Simulation summary

V_O close to the interface of SiO2 with unstrained Si0.25Ge0.75(001), 0.4 Å from interface 2 on the Si0.25Ge0.75 side, site with 2 Si neighbors by HISS (remark: one site in one model; shallow levels aren't counted) -> stable charge state across the Si0.25Ge0.75 band gap 0.00 e